Simulation summary

Calculations on NbVIr2 in P4/mmm with r2SCAN meta-GGA yield a V quadrupolar coupling magnitude of 2.28 MHz and a frequency of the uppermost V NQR line of 0.472 MHz.

With r2SCAN+U, we obtain for CuSc2B4O10 in P21/c a Sc quadrupolar coupling magnitude of 17.5 MHz and a frequency of the uppermost Sc NQR line of 3.60 MHz.

Calculations on Ba2LaCu2NbO8 in I4/mcm with r2SCAN+U yield a La quadrupolar coupling magnitude of 43.9 MHz, a frequency of the uppermost La NQR line of 9.40 MHz, a copper electric field gradient (Vzz) of -12.4 ×10²¹ V/m², a Cu-site field-gradient asymmetry parameter of 0.00, a Cu quadrupolar coupling magnitude of 66.1 MHz and a frequency of the uppermost Cu NQR line of 33.1 MHz.

Calculations on La3CuGeS7 in P63 with r2SCAN meta-GGA yield a Cu quadrupolar coupling magnitude of 41.8 MHz, a frequency of the uppermost Cu NQR line of 20.9 MHz, a germanium electric field gradient (Vzz) of -2.18 ×10²¹ V/m², a Ge-site field-gradient asymmetry parameter of 0.00, a Ge quadrupolar coupling magnitude of 10.3 MHz and a frequency of the uppermost Ge NQR line of 1.72 MHz.

With r2SCAN meta-GGA, we obtain for Ti4CoNiP2 in Pm a Ni quadrupolar coupling magnitude of 6.41 MHz and a frequency of the uppermost Ni NQR line of 3.52 MHz.

Calculations on MgIr2Ge in Cmcm with r2SCAN meta-GGA yield a Ge quadrupolar coupling magnitude of 40.0 MHz and a frequency of the uppermost Ge NQR line of 6.39 MHz.

Calculations on Ni2CoGa in C2/m with r2SCAN meta-GGA yield a Ga quadrupolar coupling magnitude of 5.48 MHz and a frequency of the uppermost Ga NQR line of 2.74 MHz.

Calculations on Ca2GeO4 in Fddd with r2SCAN meta-GGA yield a Ge quadrupolar coupling magnitude of 27.1 MHz, a frequency of the uppermost Ge NQR line of 4.34 MHz, an oxygen electric field gradient (Vzz) of 7.97 ×10²¹ V/m², an O-site field-gradient asymmetry parameter of 0.29, an O quadrupolar coupling magnitude of 4.94 MHz and a frequency of the uppermost O NQR line of 1.46 MHz.

Calculations on KNaSc2Cl8 in P2/m with r2SCAN+rVV10 yield a Na quadrupolar coupling magnitude of 2.17 MHz, a frequency of the uppermost Na NQR line of 1.15 MHz, a scandium electric field gradient (Vzz) of -4.21 ×10²¹ V/m², a Sc-site field-gradient asymmetry parameter of 0.45, a Sc quadrupolar coupling magnitude of 22.4 MHz and a frequency of the uppermost Sc NQR line of 4.70 MHz.

Calculations on BaEuI4 in C2/c with r2SCAN+rVV10 yield a Eu quadrupolar coupling magnitude of 104 MHz and a frequency of the uppermost Eu NQR line of 30.6 MHz.

Calculations on Nd2Hf2O5S2 in I4/mmm with r2SCAN meta-GGA yield a S quadrupolar coupling magnitude of 0.191 MHz and a frequency of the uppermost S NQR line of 0.095 MHz.

With r2SCAN meta-GGA, we obtain for HfRuP in Pnma a Ru quadrupolar coupling magnitude of 48.3 MHz, a frequency of the uppermost Ru NQR line of 14.5 MHz, a phosphorus electric field gradient (Vzz) of 0.41 ×10²¹ V/m² and a P-site field-gradient asymmetry parameter of 0.92.

With r2SCAN+rVV10, we obtain for C6H7BrClN in Pca21 a Br quadrupolar coupling magnitude of 67.1 MHz, a frequency of the uppermost Br NQR line of 36.6 MHz, a chlorine electric field gradient (Vzz) of 35.1 ×10²¹ V/m², a Cl-site field-gradient asymmetry parameter of 0.10, a Cl quadrupolar coupling magnitude of 69.3 MHz and a frequency of the uppermost Cl NQR line of 34.7 MHz.

Calculations on Rb2CaP2O6 in R-3m with r2SCAN meta-GGA yield an O quadrupolar coupling magnitude of 4.71 MHz and a frequency of the uppermost O NQR line of 1.40 MHz.

Calculations on TaNb2Rh in P42/mmc with r2SCAN meta-GGA yield a Nb quadrupolar coupling magnitude of 80.4 MHz, a frequency of the uppermost Nb NQR line of 13.3 MHz, a rhodium electric field gradient (Vzz) of -1.61 ×10²¹ V/m² and a Rh-site field-gradient asymmetry parameter of 0.19.

With r2SCAN meta-GGA, we obtain for Rb3BaBi(P2O7)2 in P21 a Bi quadrupolar coupling magnitude of 153 MHz and a frequency of the uppermost Bi NQR line of 24.6 MHz.

With r2SCAN meta-GGA, we obtain for La3MnGaS7 in P63 a Mn quadrupolar coupling magnitude of 4.04 MHz, a frequency of the uppermost Mn NQR line of 1.21 MHz, a gallium electric field gradient (Vzz) of -1.19 ×10²¹ V/m², a Ga-site field-gradient asymmetry parameter of 0.00, a Ga quadrupolar coupling magnitude of 4.92 MHz and a frequency of the uppermost Ga NQR line of 2.46 MHz.

With r2SCAN meta-GGA, we obtain for TiNiRh4Zn2 in P4/mmm a Ni quadrupolar coupling magnitude of 4.87 MHz, a frequency of the uppermost Ni NQR line of 2.44 MHz, a rhodium electric field gradient (Vzz) of -1.68 ×10²¹ V/m² and a Rh-site field-gradient asymmetry parameter of 0.86.

With r2SCAN+U, we obtain for CaMg14VO16 in Pmmm a V quadrupolar coupling magnitude of 5.08 MHz and a frequency of the uppermost V NQR line of 1.08 MHz.

With r2SCAN meta-GGA, we obtain for HfCoAl4 in Pmma a Co quadrupolar coupling magnitude of 27.4 MHz and a frequency of the uppermost Co NQR line of 5.86 MHz.

Calculations on SrLaPS in R3m with r2SCAN+rVV10 yield a La quadrupolar coupling magnitude of 15.7 MHz, a frequency of the uppermost La NQR line of 3.37 MHz, a phosphorus electric field gradient (Vzz) of 1.11 ×10²¹ V/m², a P-site field-gradient asymmetry parameter of 0.00, a sulfur electric field gradient (Vzz) of -0.85 ×10²¹ V/m² and a S-site field-gradient asymmetry parameter of 0.00.

With r2SCAN meta-GGA, we obtain for CsNH2SO3 in Pnma a N quadrupolar coupling magnitude of 4.47 MHz, a frequency of the uppermost N NQR line of 3.68 MHz, a hydrogen electric field gradient (Vzz) of 3.38 ×10²¹ V/m², a H-site field-gradient asymmetry parameter of 0.16, a H quadrupolar coupling magnitude of 0.234 MHz and a frequency of the uppermost H NQR line of 0.185 MHz.

Calculations on MnAl2Ge in Cmcm with r2SCAN meta-GGA yield an Al quadrupolar coupling magnitude of 6.11 MHz, a frequency of the uppermost Al NQR line of 1.69 MHz, a germanium electric field gradient (Vzz) of 14.9 ×10²¹ V/m², a Ge-site field-gradient asymmetry parameter of 0.14, a Ge quadrupolar coupling magnitude of 70.5 MHz and a frequency of the uppermost Ge NQR line of 11.7 MHz.

Calculations on NbMo14Al in Cmmm with r2SCAN meta-GGA yield an Al quadrupolar coupling magnitude of 1.72 MHz and a frequency of the uppermost Al NQR line of 0.515 MHz.